DFT results

At the r2SCAN on HSE06 geometries level, an indium-vacancy complex (InGe–VGe) in Ge (at the measured lattice, charge 0, spin 1/2, about C2h symmetry, nucleus: Ge with 3 Ge at 2.45 to 2.49 Å and 1 In at 2.90 Å, 3.8 Å from the atom with the most spin, mean of 4 alike) (remark: probably depends on the cell's size; sensitive to the k-mesh; rough, as it's sensitive to the k-mesh; the isotropic part lacks core polarization) shows an isotropic ⁷³Ge hyperfine coupling a of -6.28 MHz and an axial ⁷³Ge hyperfine coupling b (A∥ = a + 2b) of -1.22 MHz.
At the r2SCAN on HSE06 geometries level, substitutional iron on the germanium site (FeGe) in tetragonal GeO2 (charge +1, spin 3/2, about D2h symmetry, nucleus: Ge with 6 O at 1.87 to 1.97 Å, 3.47 Å from the atom with the most spin, mean of 4 alike) (remark: the isotropic part lacks core polarization) shows an isotropic ⁷³Ge hyperfine coupling a of -0.20 MHz and an axial ⁷³Ge hyperfine coupling b (A∥ = a + 2b) of -0.07 MHz.